With r2SCAN+rVV10//rev-vdW-DF2, we obtain for the reaction of adsorbed AlH(CH<sub>3</sub>)<sub>2</sub>Cl with adsorbed TiCl<sub>3</sub> to give adsorbed Al(CH<sub>3</sub>)<sub>2</sub>Cl and adsorbed TiHCl<sub>3</sub> on Al-terminated γ-TiAl(110) (remark: this method puts whole depositions too far uphill; a bond is so stretched that an adsorbate may be little more than its pieces; the energy of spin polarization is rev-vdW-DF2's; the slab's lower magnetic state isn't used) a reaction energy for separately adsorbed reactants and products of -0.46 eV.
With PBEsol ΔSCF on r2SCAN+rVV10 geometries, we obtain for a surface Mo atom (bonded to H and 10 Mo, and to 2 C of the adsorbate; 0.2 Å above the adsorbate-free surface's top heavy atom) beside intact adsorbed (benzene)(1,3-cyclohexadiene)ruthenium on clean Mo(110) surface (coverage 0.89 × 10¹⁴ cm⁻²) (remark: its lab check passed, but had no case like this; partly dissociated, with a bond stretched by over 18%) a binding energy of the Mo 3d5/2 photoemission line (zero at the Fermi level, calibrated using one measured line) of 228.06 eV and a Mo 3d5/2 CLS relative to the substrate component of 0.16 eV.
With RPBE ΔSCF on r2SCAN+rVV10 geometries, we obtain for a surface Si atom (bonded to 4 Ni and Si, and to C of the adsorbate; level with the adsorbate-free surface's top heavy atom; one of 2 alike) beside reacted hexafluorobutadiene (split into C4F5 (on Ni and Si) and F (on Si)) on clean NiSi(010) (Pnma setting, b the shortest axis) (coverage 0.89 × 10¹⁴ cm⁻²) (remark: its lab check passed, but had no case like this; the thin slab distorts; the surface is metastable, as it has a lower form; other products may be lower) a binding energy of the Si 2p3/2 photoemission line (zero at the Fermi level, calibrated using one measured line) of 99.19 eV and a Si 2p3/2 CLS relative to the substrate component of -0.49 eV.
With HSE06-D3(BJ)//r2SCAN+rVV10, we obtain for MoO2Cl2 adsorbed on a full inhibitor layer of (dimethylamino)trimethylsilane (bound by SiMe3(NMe2) → SiC4H12N* + CH3*; 0.9 per nm²) on bare amorphous Al<sub>2</sub>O<sub>3</sub> surface (A = 1.11 nm² per cell) (remark: not checked against measurements; includes a rearrangement of the surface; one patch of a glass that a learned potential made) a molecular E<sub>ads</sub>, negative for exothermic adsorption of -1.61 eV.
Calculations on pyridine adsorbed on bare β-Si3N4(0001) (molecularly adsorbed at 0.67 per nm²) with HSE06-D3//r2SCAN+rVV10 (remark: not checked against measurements; the surface is metastable, as it has a lower form) yield an adsorption energy E<sub>ads</sub> (negative = exothermic) of -5.54 eV.
Calculations on an O atom (neighbours Ga at 1.91 Å (which has 5 O), Ga at 2.02 Å (6 O), Ga at 2.33 Å (5 O); H at 0.996 Å; 1.0 Å from the defect) at interstitial H (charge 0; as a hydroxyl; nearest metals Ga at 2.1 Å, Ga at 2.5 Å, Ga at 2.6 Å, Ga at 3.0 Å and Ga at 3.0 Å) in amorphous form of Ga<sub>2</sub>O<sub>3</sub> with HSE06 on r2SCAN geometries (remark: not checked against measurements; a learned potential made the glass; it may ionize in a larger cell; this form is never the stable one in HSE06) yield a ¹⁷O isotropic hfcc of -132 MHz, a principal ¹⁷O HFCC (smallest in magnitude) of -120 MHz, a principal value of A(¹⁷O) with the second-largest magnitude of -120 MHz and a ¹⁷O hyperfine tensor eigenvalue of greatest magnitude of -157 MHz.
Calculations on gaseous COS (name: carbonyl sulfide) with ωB97X-D3(BJ) yield a C-O internuclear distance of 1.152 angstrom, a C-S internuclear distance of 1.560 angstrom and an angle subtended at C by O and S of 180 °.
With rev-vdW-DF2, we obtain for substitutional In on the Rh site 0.8 Å below the Si-terminated (011) surface of MnP-type RhSi (b < a < c setting, In relaxes off-site) (remark: this method missed its lab check on pure metals; reference state: a whole plane shifted sideways, so it may depend on the slab's size) an E<sub>segr</sub> from a like site at 3.3 Å depth to this site (negative if exothermic) of -1.24 eV.
Calculations on the reaction SiH2(g) + Cl* → SiH2Cl* (insertion in a surface bond) at a surface Si atom on chlorine-passivated silicon (001) surface with 2×1 periodicity (A = 2.36 nm² per surface cell) with r2SCAN+rVV10 (remark: not checked against measurements; no saddle was found) yield an activation energy relative to the initial point of the path of 0.00 eV.
With RPBE//r2SCAN+rVV10, we obtain for Si<sub>0.5</sub>Ge<sub>0.5</sub>(100)-(2×1) precovered with 1 ML Cl (one per dimer atom), after adsorptive uptake of 13.1 O/nm² (surface area of 1.23 nm² per cell) (remark: a rebuilt layer, which a real surface needn't reach; one random arrangement of the alloy; r2SCAN+rVV10 missed its lab check on level shifts) a change in the vacuum level from the unmodified surface, with potentials aligned deep in the slab of -0.66 eV.
Calculations on an O atom (bonded to 1 In and 3 Zn at 1.91 to 2.21 Å) in amorphous In-Zn oxide (In:Zn = 1:1) (defect-free, quenched sample 4) with r2SCAN with semicore states (remark: such values missed their lab check; a learned potential made the glass) yield a ¹⁷O C_Q of 2.24 MHz.
With PBEsol + a Boltzmann size-effect model, we obtain for rocksalt niobium(IV) carbide (no grain boundaries, completely diffuse surface scattering, orientation average) (remark: not checked against measurements; its bulk resistivity comes from a calculation that missed its lab check) a 295 K resistivity of a square nanowire, 5 nm × 5 nm cross-section of 31.8 micro-ohm cm, a 295 K resistivity of a square nanowire, 10 nm × 10 nm cross-section of 24.4 micro-ohm cm, a 295 K resistivity of a square nanowire, 20 nm × 20 nm cross-section of 21.0 micro-ohm cm and a 295 K resistivity of a square nanowire, 50 nm × 50 nm cross-section of 19.1 micro-ohm cm.
With r2SCAN, we obtain for an O atom (bonded to 4 In; 2.75 Å from the defect) at an O vacancy holding one H (charge -1; as H on metal; the missing O was bonded to 2 In and 2 Zn; nearest metals Zn at 1.5 Å, In at 2.1 Å, In at 2.2 Å, Zn at 2.4 Å and In at 3.4 Å) in amorphous In-Ga-Zn oxide (In:Ga:Zn = 2:1:1) (remark: not checked against measurements; a learned potential made the glass; it may ionize in a larger cell; metals trap two of the electrons, and in HSE06 such forms are almost never as stable as charge +1; without the cell's charged background, about 0.2 eV higher per unit of positive charge; with the core hole its sign may differ) a ΔE<sub>B</sub>(O 1s, initial state) with respect to the pristine-film O average of 0.11 eV and a defect-induced initial-state shift in the O 1s binding energy of the same atom of 0.13 eV.
With ωB97M-V/SMD//B3LYP-D4, we obtain for the aqueous oxidation of the Si-Si bond of SiH3-SiH3 (a cluster model of silicon) by H2SO5 (3 further explicit waters, etchant at 1 mol/L, its parts already together, one-step oxidation) (remark: this method missed its lab check) a ΔE<sub>elec</sub> of the reactant complex vs. separated reactants of -15.1 kJ/mol, an electronic energy of the transition state relative to the separated reactants (2 Si-O bonds form, Si-Si breaks, O-O breaks and 2 H transfers) of 94.2 kJ/mol and an electronic energy of the product complex relative to the isolated reactants of -532.9 kJ/mol.
With r2SCAN+rVV10//rev-vdW-DF2, we obtain for adsorbed atomic I on Al/Sc-terminated, (111)-oriented Al<sub>3</sub>Sc predosed with N to a coverage of 12.1 × 10¹⁴ atoms/cm² (in-plane cell area 1.16 nm²) (remark: the same calculation in rev-vdW-DF2 missed its lab check on clean surfaces; the surface itself rearranges; the layer has a lower arrangement that the search missed; may include a further rebuilding of the surface) an E<sub>ads</sub> (negative if bound) of -3.77 eV and a change in E<sub>ads</sub> with respect to the pristine surface (positive = less strongly bound) of -0.67 eV.
With r2SCAN ΔSCF on r2SCAN+rVV10 geometries, we obtain for a C atom (bonded to 3 H and Si; one of 3 alike) of intact adsorbed SiMe3(OMe) on bare CoSi2(111), ending in a Si-Co-Si trilayer (coverage 0.91 per nm²) (remark: not checked against measurements) an initial-state part of the C 1s shift (relative to C bonded to 3 H and Si in gaseous SiMe3(OMe), after adding the adsorbate-free surface's work function) of 1.52 eV.
Calculations on the reaction O-HfCl3* + tBuOH → O-HfCl2(OtBu)* + HCl (co-reactant's ligand exchange; following O-H* + HfCl4 → O-HfCl3* + HCl; the grafted Hf is bonded to one O and one OH of the surface) on hydroxylated α-cristobalite SiO<sub>2</sub>(101) with 4.9 single silanols per nm² (A = 1.63 nm² per surface cell) with ωB97M-V//r2SCAN+rVV10 (remark: not checked against measurements) yield an adsorption energy before reaction (negative if bound) of -1.23 eV, a reaction energy from separated reactants to separated products of 0.04 eV, an energy of the separated products relative to the separated reactants, at the best site found of -0.17 eV, a pre-desorption reaction energy, from separated reactants to adsorbed products of -0.29 eV and a desorption energy of the volatile product of 0.33 eV.
With r2SCAN, we obtain for the C–Sr complex (C<sub>O</sub>–Sr<sub>Hf</sub>) in baddeleyite-type hafnium dioxide (charge +2, at a 3-fold site of O, C1 symmetry, local vibrational mode: the 3rd highest of 3, mostly of atoms other than the defect's C) (remark: its lab check passed, but had no case like this; may lie within the host's longitudinal optical band) a Δω<sub>harm</sub> (¹²C→¹³C at defect C) of -3.5 cm-1.
Calculations on the reaction MoO2Cl2 → MoOCl* + O* + Cl* (in which further bonds part too) on clean Ru(0001) surface (A = 1.01 nm² per cell) with RPBE//r2SCAN+rVV10 (remark: not checked against measurements; other bonds change too) yield a ΔE<sub>rxn</sub> (separated reactants → adsorbed products) of -1.28 eV.
With r2SCAN+rVV10, we obtain for one Pt atom on free-standing pristine monolayer 1T-ZrS2 (where it lands) a Q<sub>B</sub>(Pt) of -0.16 e, a Hirshfeld magnetic moment of Pt of 0.00 Bohr magnetons, a total spin magnetic moment of 0 Bohr magnetons, a minimum Pt–S distance of 2.32 angstrom and a minimum Pt–Zr distance of 2.86 angstrom.
With r2SCAN+rVV10//rev-vdW-DF2, we obtain for Mo(NH<sub>3</sub>)F<sub>3</sub>(ad) → Mo(NH<sub>2</sub>)F<sub>3</sub>(ad) + H(ad) on β-Mo<sub>2</sub>N(001) (Mo/N-terminated) (remark: the same calculation in rev-vdW-DF2 missed its lab check; may include the slab's own magnetism) an activation energy from the adsorbed reactant of 0.50 eV.
With optB88-vdW//rev-vdW-DF2, we obtain for monoclinic rhodium(V) fluoride (P2<sub>1</sub>/c, No. 14) (remark: not checked against measurements; open d shells are described poorly without a U) a heat of formation of -1.48 eV/atom.
With ωB97X-D3(BJ), we obtain for the product complex for the gas-phase ligand-exchange reaction TiF<sub>4</sub> + AlH<sub>3</sub> → TiHF<sub>3</sub> + AlH<sub>2</sub>F (calculated as a singlet) an Al–F distance (bond formed in the reaction) of 1.80 angstrom and an Al–F Mayer BO (bond made in the reaction) of 0.61.
With HSE06 ΔSCF on r2SCAN geometries, we obtain for an O atom (neighbours Zn at 2.02 Å (which has 3 O), Zn at 2.03 Å (4 O), In at 2.16 Å (6 O), In at 2.17 Å (6 O); 2.52 Å from the defect) at an O vacancy (charge 0; the missing O was bonded to 1 Ga and 2 Zn; nearest metals Ga at 1.5 Å, Zn at 1.5 Å, Zn at 2.2 Å, Ga at 3.2 Å and Ga at 3.6 Å) in amorphous form of InGaZnO<sub>4</sub> (remark: not checked against measurements; a learned potential made the glass) an O 1s binding energy relative to the average for oxygen in the defect-free film of -0.50 eV.